* O6Pb2Ti (Pbcn): r2SCAN+rVV10 calculated density 8.32 g/cm3, energy above the lowest-energy combination of other phases 22 meV atom⁻¹